Computed values

hydroxylated m-HfO2(-111), OH_t = 2.3 nm⁻² and OH_br = 2.3 nm⁻² (t = terminal, br = bridging), reaction O-H* + SiMe3(NMe2) → O-SiMe3* + HNMe2 (first ligand exchange), 1.31 nm² supercell by r2SCAN+rVV10 -> zero-point energy correction to the adsorption energy before reaction 0.00 eV